Simulation summary

Calculations on LiGaS2 in P-4m2 with PBE0 (remark: doubtful: it includes the strain energy of another functional's geometry) yield an energy relative to the I-42d order of 26.13 meV/atom.